DFT results

crystal; symmetry; functional; remark; ΔE_mix vs. Pm SnGe₃SSe₃ and Pm SnGe₃TeSe₃ [meV atom⁻¹]
Sn2Ge6TeSSe6; Cm; PBE+rVV10L; doubtful: it includes the strain energy of another functional's geometry; 2.142